crystal	space group	theory	polycrystalline transverse sound velocity [km/s]	Debye temperature from elastic wave velocities [K]
ordered HgTe0.75S0.25	P-43m	DFT-PBEsol	1.206	127.5
CoRhBaSb2	I-4m2	DFT-HSE06	2.144	245.6
NbTa2LiO8	Cm	DFT-PBEsol	2.867	403.9
Pt2Co3	R-3m	DFT-r2SCAN	2.709	384.0
Al3GaO6	Cm	PET-OMAD-S (machine-learned potential)	4.768	739.6
ZnBr3	C2	DFT-HSE06	0.976	96.29
HfAl2N	Immm	DFT-PBEsol	3.219	441.3
Rb2K2Cs4SeS3	Fmm2	DFT-PBEsol	1.334	129.8
CuHg3Al8	Pm-3m	PET-OMat-S (machine-learned potential)	1.911	237.6
SnLi2K2Te4	Fmm2	DFT-PBEsol	1.577	166.6
NiPd4	I4/mmm	DFT-PBEsol	2.467	344.0
Cu4Ca4Sb3As	I4mm	SevenNet-l3i5 (machine-learned potential)	1.877	221.1
ordered Rb0.6Li0.4I	Immm	DFT-PBEsol	1.351	134.7
Al3In2PAs4	I-4m2	DFT (LDA)	2.864	330.4
Bi4HgCd3As4	P3m1	DFT-PBEsol	1.425	161.0
Ca4AsSeSCl	I-4m2	DFT-PBEsol	3.175	361.0
RhGaLi2O4	P2/m	DFT-PBEsol	3.441	547.0
AlZn2AgSe2S2	Fmm2	PET-MAD-S 1.6 (machine-learned potential)	2.280	271.9
Al2Ga2InN5	R3m	DFT-PBEsol	4.152	605.2
Ga5As3Se3	Pmm2	DFT-PBEsol	2.297	264.5
Pb2Sn2Se2TeS	Cm	DFT-PBEsol	2.025	221.4
YLuO3	P2/m	GAM	2.142	300.4
Cd3PbS4	Pm-3m	DFT (LDA)	2.333	282.5
MgB2Se2S2	Cm	DFT-PBEsol	2.576	322.8
BeRb2O2	Ibam	DFT-PBEsol	1.784	231.1
Ga2CaS2Te2	C2	DFT-HSE06	1.955	210.4
AlAcLi2Te3S	Cm	DFT-PBEsol	1.868	208.4
Ge2AlTaO6	R-3m	DFT-PBEsol	3.637	527.9
CoPt3Ni4	P4/mmm	DFT-PBEsol	2.650	382.6
ZnCd2MgTe4	Amm2	DFT-PBEsol	1.686	176.9
Zn4Co2Mn	R-3m	DFT-PBEsol	2.425	352.7
KRbLaYS4	P2/m	DFT-HSE06	2.694	291.6